Simulation summary

When S randomly substituted for Si in NiSi (Pnma) (12.0 defects per 100 lattice sites, i.e. 24% of the Si sublattice) is calculated with PBEsol, the shortest S–S distance is 2.89 Å, the shortest S–Si distance is 2.59 Å, the shortest S–Ni distance is 2.16 Å, the shortest Si–Si distance is 2.57 Å, the shortest Si–Ni distance is 2.21 Å and the shortest Ni–Ni distance is 2.51 Å.